With DD-r²SCANH with spin-orbit coupling, we obtain for Ag2PbO2 (C2/c) a calculated band-gap energy of 2.4 eV.
With r²SCAN, we obtain for the gadolinium molybdenum oxide Gd2Mo3O12 (Ia-3d, no. 230) a bulk modulus K of 30 GPa.
Calculations on the titanium gold nitride Ti3Au4N2 (P-3m1, no. 164) with r²SCAN yield a modulus of rigidity (G) of 57 GPa and a Young's modulus of 154 GPa.
Calculations on Ba15LaAcSn15O48 (R3, no. 146) with B3LYP yield a net spin moment of 0.0 μ_B/atom.